Ca3Co2O7 in Cmc21
functional: DFT (r2SCAN)
modulus of rigidity: 70 GPa
Young's modulus (Y): 184 GPa